Calculated properties

3C-SiC (F-43m), B on C's site next to P on Si's site, 3C polytype, charge +1, spin 1/2, about Cs symmetry, nucleus: Si with 3 C at 1.89 Å and 1 B at 1.95 Å, 1.95 Å from the atom with the most spin by HSE06 (remark: probably depends on the cell's size; the isotropic part lacks core polarization) => principal ²⁹Si hyperfine value (smallest in size) 19.4 MHz, principal ²⁹Si hyperfine value (middle in size) 19.4 MHz, principal ²⁹Si hyperfine value (largest in size) 21.0 MHz
unsupported (010) nanosheet comprising 6 cationic layers of orthorhombic Pca21-HfO2, polar axis c, 2×1 cell, bare, doped with 1 Ti for Hf per 53 Å² cell, dopants in the middle layers by one-shot HSE06 on r2SCAN+rVV10 orbitals and geometries (remark: not checked against measurements) => solution energy (taking up rutile TiO2 and giving off monoclinic HfO2) 0.091 eV per Ti
Rh(acac)(CO)2* → Rh(CO)2* + acac* on Rh(111)/C2H5 (5.1 C2H5 per nm²), 1.57 nm² cell, acac: acetylacetonate by harmonic transition-state theory on r2SCAN+rVV10//rev-vdW-DF2 (remark: the same calculation in rev-vdW-DF2 missed its lab check on clean surfaces' barriers; the barrier may be too high, as the path starts above the reactants' lowest state; a lower path may have been missed; the slab's lower magnetic state isn't used; may be too fast, as any rise to the separated fragments isn't counted) => log10 of the forward rate constant in s⁻¹ (200 °C) -10.7, log10 of the forward rate constant in s⁻¹ (300 °C) -6.7, log10 of the forward rate constant in s⁻¹ (400 °C) -3.9, log10 of the reaction probability per collision from the gas (300 °C, if the layer doesn't block it) -7.2
amorphous In-Ga-O with In:Ga = 1:2, In atom (bonded to 5 O at 2.06 to 2.60 Å), defect-free, quenched sample 4 by r2SCAN (remark: such values missed their lab check, which had only other elements; a learned potential made the glass) => quadrupole coupling C_Q of ¹¹⁵In -187 MHz, field-gradient asymmetry η 0.26
bare Cu(111), N atom (bonded to C and Mo, and to Cu of the surface) of intact adsorbed Mo(NtBu)2(NMe2)2, coverage 0.67 per nm² by r2SCAN ΔSCF on r2SCAN+rVV10 geometries (remark: not checked against measurements) => core-level N 1s binding-energy shift (relative to N bonded to C and Mo in gaseous Mo(NtBu)2(NMe2)2, after adding the adsorbate-free surface's work function) 0.33 eV, initial-state part of the N 1s shift (relative to N bonded to C and Mo in gaseous Mo(NtBu)2(NMe2)2, after adding the adsorbate-free surface's work function) 2.42 eV, final-state (screening) part of the N 1s shift (relative to N bonded to C and Mo in gaseous Mo(NtBu)2(NMe2)2, after adding the adsorbate-free surface's work function) -2.09 eV
ScAl (Pm-3m), Cd migration by the vacancy mechanism, on Sc's site, paired with a vacancy of Sc by optB86b-vdW on r2SCAN geometries (remark: not checked against measurements; the whole cell distorts, so it may depend on the cell's size; an upper bound; activation energies built on it missed their lab check) => migration barrier (in all three dimensions) 1.46 eV, top of the highest hop in which the guest moves (above the lowest guest-vacancy pair) 1.05 eV
amorphous phase of In-Ga-Zn-O with 3:2:1 cation stoichiometry, O atom (of a hydroxyl; neighbours Ga at 1.93 Å (which has 5 O), In at 2.23 Å (6 O); H at 0.987 Å; 0.99 Å from the defect) at interstitial H (charge +1; as a hydroxyl; nearest metals Ga at 2.4 Å, In at 2.6 Å, Ga at 2.7 Å, Ga at 3.1 Å and Ga at 3.2 Å) by r2SCAN (remark: such values missed their lab check; a learned potential made the glass; includes a lasting rearrangement of the glass) => quadrupole coupling C_Q of ¹⁷O 6.13 MHz, field-gradient asymmetry η 0.59
HfO4Zr (No. 7), F–Sr complex (F(O)–Sr(Hf)), polar orthorhombic phase, Hf and Zr in alternate (001) planes, charge 0, spin 1/2, on the O site with 2 Hf and 1 Zr at a mean 2.11 Å, about C1 symmetry, nucleus: Zr with 7 O at 2.06 to 2.21 Å, 3.18 Å from the atom with the most spin by PBEsol on HSE06 geometries (remark: this charge is never the stable one; the defect's images may have set the spin's place) => quadrupole coupling eQVzz/h of ⁹¹Zr 18.9 MHz, net spin on the atom (in its Voronoi cell) -0.005 electrons
fluorine-passivated germanium (001) surface with 2×1 periodicity, reaction H2(g) + F* → H* + HF(g) (exchange with a surface group; the two bonds swap partners) at a surface Ge atom, 2.56 nm² cell by ωB97M-V//r2SCAN+rVV10 with a CCSD(T) cluster correction (remark: not checked against measurements) => adsorption energy before reaction (negative if bound) -0.12 eV, reaction energy (from the separated reactants to the separated products) -0.06 eV, reaction energy (from the separated reactants to the adsorbed products, before desorption) -0.58 eV, desorption energy of the gaseous product 0.52 eV
H2O2-mediated Zr–O bond scission in the ZrO2 model cluster Zr(OH)2F-OZr(OH)3 in water without cleavage of the etchant's O–O bond, 3 further explicit waters, etchant at 1 mol/L, a path on which the metal first binds the new group by LC-ωPBE-D3(BJ)/SMD//B3LYP-D4 (remark: this method missed its lab check; the change with temperature is unreliable; the metal has fewer neighbors than in many solids, so may react far more easily than its film; the metal may hold too few waters; ωB97M-V's barriers on metals are below measured ones; forms with a further bridge, which can be much lower, were left out) => log10 of the Eyring rate per bond in s⁻¹ (80 °C, 1 mol/L of etchant) 4.4
pristine anatase TiO2(001), etch step *TiCl + HCl(g) → *TiCl-Cl + H (on 1 O) (HCl splitting its H-Cl bond; once the site has reacted with 1 HCl), 1.28 nm² cell by RPBE//r2SCAN+rVV10 (remark: not checked against measurements; a barrierless path may exist; a higher saddle may lie on the way; other bonds change too; the product isn't quite the equation's; the saddle covers only a later part of the step; the saddle covers only part of the step; the surface is metastable, as it has a lower form) => reverse barrier 0.58 eV
HfO2 (No. 29), Al–Y complex (Al(Hf)–Y(Hf)), charge -1, spin 1/2, about C1 symmetry, nucleus: Hf with 7 O at 2.06 to 2.22 Å, 3.58 Å from the atom with the most spin by PBEsol on HSE06 geometries (remark: this charge is never the stable one; the electron may be partly the host's own; the isotropic part lacks core polarization) => isotropic ¹⁷⁷Hf hyperfine coupling a -10.1 MHz, axial ¹⁷⁷Hf hyperfine coupling b (A∥ = a + 2b) 0.20 MHz
B2Hf (No. 191), F at an interstitial site (F(i)), most stable site, F next to 3 Hf and 8 B, F taken from HF with release of H2 by r2SCAN (remark: not checked against measurements) => solution energy (without zero-point energy) 5.91 eV, solution energy (with zero-point energy) 5.89 eV
NiSi (No. 62), free-standing 1.17 nm thick (010) film, 7 atomic layers, with 3.5 Cl atoms/nm² adsorbed in an ordered layer on the top face by RPBE on rescaled r2SCAN geometries (remark: not checked against measurements) => adsorption energy per Cl atom (against ½ Cl2, negative if bound, without zero-point energy) -1.92 eV
bare Ta(110), C atom (in CH3; bonded to 3 H, and to 3 Ta of the surface; one of 2 alike) of reacted InMe3 (split into CH3In (on Ta) and 2 × CH3 (on Ta)), coverage 0.81 per nm² by PBEsol ΔSCF on r2SCAN+rVV10 geometries (remark: not checked against measurements; other products may be lower) => core-level C 1s binding-energy shift (relative to C bonded to 3 H and In in gaseous InMe3, after adding the adsorbate-free surface's work function) -0.34 eV
the aqueous cleavage of the Zr-N bond of Zr(OH)3-NHZr(OH)3 (a cluster model of the oxidised surface of a nitride of Zr) by H2O2 (keeping its O-O bond), 3 further explicit waters, etchant at 1 mol/L, a path on which the metal first binds the new group by ωB97M-V/SMD//B3LYP-D4 (remark: this method missed its lab check; includes the metal's uptake of water; the metal may hold too few waters; forms with a further bridge, which can be much lower, were left out) => electronic energy of the first transition state relative to the separated reactants (Zr-O forms) -191.5 kJ/mol, electronic energy of the second transition state relative to the separated reactants (H transfer) -190.1 kJ/mol, electronic energy of the third transition state relative to the separated reactants (H transfer) -223.1 kJ/mol